DFT results

Q: What does r2SCAN with spin–orbit coupling give for BaSnO2 (P21/c)?
A: The intrinsic electrical conductivity divided by the relaxation time at 900 K is 0.00010 ×10¹⁸ per Ω m s.

Task: estimate the HSE06 with spin–orbit coupling result for hole carriers in Ag2CdSnTe4 (I-42m, No. 121).
Answer: Seebeck coefficient (1e+18 cm⁻³ doping, 900 K) -51 μV K⁻¹, Seebeck coefficient (1e+19 cm⁻³ doping, 900 K) 332 μV K⁻¹, Seebeck coefficient (1e+20 cm⁻³ doping, 900 K) 215 μV K⁻¹ and Seebeck coefficient (1e+21 cm⁻³ doping, 900 K) 87 μV K⁻¹